| Crystal | System | Method | Remark | ¹⁷O quadrupole coupling constant (C_Q) [MHz] |
|---|---|---|---|---|
| amorphous InGaZnO4 (cooled at 3 K/ps) | O atom (bonded to 1 In and 2 Ga; 3.59 Å from the defect) at interstitial H (charge -1; as a hydroxyl; nearest metals Zn at 2.3 Å, Ga at 2.3 Å, In at 2.5 Å, Ga at 2.8 Å and In at 2.8 Å) | LAK on r²SCAN geometries | such values missed their lab check; a learned potential made the glass; it may ionize in a larger cell; metals trap two of the electrons, and in HSE06 such forms are almost never as stable as charge +1 | 5.86 |